DFT results

Formula & Method & Work of separation [J/m²] & Shortest distance across [Å] & Contact potential [eV] \\
\hline
film of tetragonal Sn(101) on cubic Mo$_3$Ge(111) & r2SCAN+rVV10 & 3.14 & 2.75 & 0.144 \\